According to vdW-DF3-opt1, Ir6Ta7 [No. 166] has a mean density of states in a window of roughly ±0.4 eV centred on E_F of 0.824 states/eV per atom.
At the DFT-HSE06 level, Sr2AsBr [No. 141] shows a theoretical band-gap energy of 1.91 eV.